Calculated properties

| compound | symmetry | case | theory | remark | result |
|---|---|---|---|---|---|
| Mo$_{5}$Si$_{3}$ | I4/mcm, No. 140 | off-center N on Si's site, 4a sublattice of Si | r2SCAN | another form has nearly the same energy | relaxation volume V$_{rel}$ calculated with a supercell of 192 lattice sites -2.0 Å^3; distance from the point-defect atom to the closest silicon atom 1.75 Å; off-center displacement of the N defect atom 0.89 Å; Bader charge on the N point-defect atom -1.80 e |
| gas-phase dissociative ionization e⁻ + Ru(MeCp) → Ru⁺ + MeCp + 2 e⁻ | - | - | CCSD(T)//ωB97X-D3(BJ) | not checked against measurements; a large triples correction; an atom's spin-orbit lowering may be too small | thermochemical threshold at 0 K 10.62 eV |
| monoclinic ZrO$_{2}$ | P2$_{1}$/c, No. 14 | Mo incorporated on the Zr sublattice, total magnetic moment 0 μB for q = +2 and 1 μB for q = +1 | r2SCAN | such energies were too low in their lab check | classical (Franck-Condon) emission energy for radiative electron capture at charge +2 1.70 eV; vertical photoionization energy for electron emission from charge state +1 3.34 eV |
| missing oxygen atom in amorphous In-Zn oxide with an In-to-Zn atomic ratio of 1:3 | - | number of atoms: 153, sample index: 4 | HSE06 + transition-state theory with r²SCAN prefactors | a learned potential made the glass; not checked against measurements | log10 of the defect diffusion coefficient in cm²/s at 100 °C, with the Fermi level at the CBM and trapping at charge 0 -18.0; log10 of the defect diffusion coefficient in cm²/s at 200 °C, with the Fermi level at the CBM and trapping at charge 0 -14.8; log10 of the defect diffusion coefficient in cm²/s at 300 °C, with the Fermi level at the CBM and trapping at charge 0 -12.8; log10 of the defect diffusion coefficient in cm²/s at 400 °C, with the Fermi level at the CBM and trapping at charge 0 -11.4 |
| m-HfO$_{2}$ | - | Hg incorporated on the Hf sublattice, total magnetic moment 1 μB for q = +1 and 0 μB for q = 0 | HSE06 + one-dimensional multiphonon theory | the host also self-traps holes; such values missed their lab check badly, and real capture can be far faster | direct non-radiative multiphonon capture cross-section for holes at room temperature, defect initially in charge state 0 2.1e-15 cm²; direct non-radiative multiphonon capture cross-section for holes at 150 K, defect initially in charge state 0 2.7e-15 cm²; direct non-radiative multiphonon capture cross-section for holes at 450 K, defect initially in charge state 0 1.8e-15 cm²; direct multiphonon rate coefficient for hole capture at room temperature into the defect with initial charge q = 0 1.4e-08 cm³/s; thermal activation energy of σ$_{p}$ near 300 K, hole capture by the defect in charge state 0 -0.01 eV |
| parallel bilayer of HfS2 on ZrS2 with its upper layer shifted 1/6 of the cell's long diagonal from AbC CaB stacking | - | sites lettered from the bottom, anions in capitals, strained to a common lattice, AbC AbC is at 1/3 | r²SCAN+rVV10 | not checked against measurements | interlayer sliding energy measured from the AbC AbC registry 46.83 meV per unit cell; distance from the top atomic plane of the lower layer to the bottom atomic plane of the upper layer 3.342 Å; out-of-plane potential difference (top minus bottom, in vacuum) 26.7 mV |
| SnO$_{2}$:Cl (P42/mnm, 1.04% of O sites, [Cl] = 5.7×10²⁰ cm⁻³) | - | non-SOC calculation, ordered array of charge-neutral dopants, local symmetry C$_{2v}$, undoped lattice constants from r2SCAN | r2SCAN | not checked against measurements; another form is close in energy, and other methods may prefer it | VBM energy of the doped crystal relative to the pristine VBM, after alignment at the host cores -0.014 eV; VBM spectral weight 97 %; proportion of the VBM wavefunction residing on Cl 0.3 %; E$_{C}$(doped) − E$_{C}$(undoped) with the host cores aligned -0.017 eV; Bloch character retained by the conduction band edge 99 %; projection of the CBM state onto Cl 0.5 % |
| alpha-Al$_{2}$O$_{3}$ | R-3c, No. 167 | Cd incorporated on the Al sublattice, charge state -1 | r2SCAN | - | smallest eigenvalue of the on-site force-constant matrix of Cd 12.0 eV/Å²; on-site force constant of Cd along the intermediate principal axis 25.4 eV/Å²; on-site force constant of Cd along the stiffest direction 25.4 eV/Å² |
| adsorbate-free Pd(111) | - | etch step CH3Cl(g) → CH3 (on 1 Pd) + Cl (on 3 Pd) (CH3Cl breaking its C-Cl bond), 1.05 nm² surface cell | transition-state theory on RPBE//r²SCAN+rVV10 | not checked against measurements; its electronic state is in doubt | log10 of the rate per empty site in s⁻¹ for gas-phase reactant at 1 Torr crossing the barrier at 25 °C -16.1; log10 of the rate per empty site in s⁻¹ for gas-phase reactant at 1 Torr crossing the barrier at 250 °C -7.6; log10 of the rate per empty site in s⁻¹ for gas-phase reactant at 1 Torr crossing the barrier at 600 °C -2.7 |
| Re_2 cluster supported on a WSe$_{2}$ monolayer | - | most stable 3D or vertical isomer | r²SCAN+rVV10 | - | closest Re···Re contact within the cluster 2.15 Å; d$_{min}$ to surface Se 2.45 Å; sum of the Bader charges of the cluster atoms 0.34 e; total Hirshfeld spin moment of the cluster 2.1 μ_B; adhesion energy relative to the free cluster frozen in its supported geometry (positive = bound) 2.27 eV |
| rutile TiO$_{2}$ with 2 Ti replaced by Ga and 1 oxygen vacancy in a supercell of 8 formula units | - | lowest-energy configuration found, (001) film under -2% biaxial strain, space group Cm, ideal rutile axes with a ≤ b, single domain at 0 K and constant strain | LDA | the same calculation in r2SCAN+rVV10 missed its lab check; functionals disagree on whether it's polar; r2SCAN+rVV10 missed a lab check of how strain shifts anatase's soft mode; undoped rutile TiO2 comes out much too soft | polarisation response to a 1 MV/cm field normal to the film, in the more polarisable sense 4.57 μC/cm2; stored energy density at an out-of-plane field of 1 MV/cm in the softer direction 2.29 J/cm³ |
| low-density amorphous structure of InGaZnO$_{4}$ at 4.75 grams per cubic centimetre | - | Ga atom (neighbours O at 1.82, 1.85 and 1.88 Å; H at 1.62 Å; nearest metal Zn at 2.96 Å; 1.62 Å from the defect) at an O vacancy holding two H (charge +2; as one H on metal and a hydroxyl; the missing O was bonded to 2 In, 1 Ga and 1 Zn; nearest metals Zn at 2.0 Å, Ga at 2.1 Å, In at 2.6 Å, In at 2.7 Å and Ga at 3.3 Å) | r2SCAN | such values missed their lab check; a learned potential made the glass | C_Q (e²qQ/h) of ⁷¹Ga 14.8 MHz; η$_{Q}$ 0.59 |